Calculated properties

DFT-r2SCAN run on Zr4Ni2N [Fd-3m] finished: Ni-site V_zz = 3.41 ×10²¹ V/m², nickel electric field gradient (EFG) asymmetry parameter = 0.00, magnitude of the Ni quadrupole coupling constant = 13.4 MHz, highest nuclear quadrupole resonance frequency of nickel = 6.68 MHz, N-site V_zz = 0.45 ×10²¹ V/m², nitrogen electric field gradient (EFG) asymmetry parameter = 0.00
DFT-r2SCAN run on Pd3Si [I-4, no. 82] finished: Si-site V_zz = 0.83 ×10²¹ V/m², silicon electric field gradient (EFG) asymmetry parameter = 0.72
DFT-r2SCAN run on Zr3Zn3Ga2 [Cmcm, no. 63] finished: Ga-site V_zz = 5.13 ×10²¹ V/m², gallium electric field gradient (EFG) asymmetry parameter = 0.24, magnitude of the Ga quadrupole coupling constant = 21.2 MHz, highest nuclear quadrupole resonance frequency of gallium = 10.7 MHz
r2SCAN+rVV10 run on Rb2MnPo2S6 [P6_3/mcm, no. 193] finished: Rb-site V_zz = -5.81 ×10²¹ V/m², rubidium electric field gradient (EFG) asymmetry parameter = 0.00, magnitude of the Rb quadrupole coupling constant = 18.8 MHz, highest nuclear quadrupole resonance frequency of rubidium = 9.38 MHz, Mn-site V_zz = 0.186 ×10²¹ V/m², manganese electric field gradient (EFG) asymmetry parameter = 0.00